DFT results

At the SOGGA level, a neutral vacancy on the selenium sublattice (next to 6 In) in In5Ga2Te5Se2 in P1, no. 1 (42-atom cell) shows a near-Fermi-level density of states (DOS, window half-width ≈ 0.4 eV) of 0.379 states/eV per atom.